Calculated properties

cubic MnTlCs2Cl6 (110) [Fm-3m, #225], 11.2 Å thin film by r2SCAN → DOS within ~0.2 eV of EF 0.157 states/eV per atom, spin polarization P close to the Fermi level 100 %, max. atomic spin moment ms 4.364 μ_B